Computed values

DD-RSH-CAM with spin-orbit coupling gives HgIn2Se4 in I-4 an offset of the lowest direct gap above the band gap calculated with DD-RSH-CAM of 0.00 eV.

DD-RSH-CAM with spin-orbit coupling gives tetragonal Na$_5$LiSb$_2$ in P$\bar{4}$m2, #115 an offset of the lowest direct gap above the band gap calculated with DD-RSH-CAM of 0.03 eV.

DD-RSH-CAM predicts that LiF has an offset of the lowest direct gap above the band gap calculated with DD-RSH-CAM of 0.00 eV.

DD-RSH-CAM with spin-orbit coupling gives orthorhombic AgInS$_2$ in Pna2$_1$, #33 an offset of the lowest direct gap above the band gap calculated with DD-RSH-CAM of 0.00 eV.

DD-RSH-CAM with spin-orbit coupling predicts that hexagonal CaPbCdCl$_6$ in P$\bar{6}$, #174 has an offset of the lowest direct gap above the band gap calculated with DD-RSH-CAM of 0.07 eV.

DD-RSH-CAM with spin-orbit coupling predicts that ReO3-type CaHfF$_6$ has an offset of the lowest direct gap above the band gap calculated with DD-RSH-CAM of 0.00 eV.

DD-RSH-CAM with spin-orbit coupling predicts that monoclinic PbHf$_2$O$_5$ in C2/m, #12 has an offset of the lowest direct gap above the band gap calculated with DD-RSH-CAM of 0.17 eV.

DD-RSH-CAM with spin-orbit coupling predicts that matlockite (PbClF) in P4/nmm, #129 has an offset of the lowest direct gap above the band gap calculated with DD-RSH-CAM of 0.12 eV.